## ZrAu3 [Pmmn], averaged over orientations, single crystal with fully diffuse surfaces, with the a axis shorter than b
r²SCAN + spin-orbit coupling + a Boltzmann size-effect model results
remark: not checked against measurements; its bulk resistivity comes from a calculation that missed its lab check
thin-film resistivity at 295 K (5 nm thick): 55.3 μΩ cm
thin-film resistivity at 295 K (10 nm thick): 46.5 μΩ cm
thin-film resistivity at 295 K (20 nm thick): 42.2 μΩ cm
thin-film resistivity at 295 K (50 nm thick): 39.8 μΩ cm

## α-germanium, interstitial H atom paired with a substitutional N atom (H_i–N_Ge), in its lowest form at each charge
HSE06 results
remark: unreliable, as a carrier is only weakly bound; it may have changed its form
transition level above the valence band top at -2% biaxial strain in the (001) plane in the most favourable orientation (0/-1): 0.484 eV

## sixth transition state in the aqueous cleavage of the Si-N bond of SiH(NH2)2-NHSiH3 (a cluster model of hydrogen-rich nitride or polysilazane) by water (helped by H3PO4), 3 further explicit waters, etchant at 1 mol/L, associative path; at this point: H transfer
B3LYP-D4/C-PCM results
Si-N distance (bond to the leaving group): 1.808 Å
magnitude of the imaginary frequency: 545 cm-1

## polar orthorhombic (Pca21) ZrO2 with Y on 12.5% of the cation sites and Ta on 12.5% of the cation sites, stress-free, one quasi-random Zr24Y4Ta4O64 cell, single domain, axis 1 the long one and 3 along the polarization as counted from fluorite
PBEsol results
remark: not checked against measurements
piezoelectric constant e33: -1.69 C/m²
piezoelectric constant e31: -1.81 C/m²
piezoelectric constant e32: -1.75 C/m²
piezoelectric constant e15: -0.28 C/m²
piezoelectric constant e24: 0.80 C/m²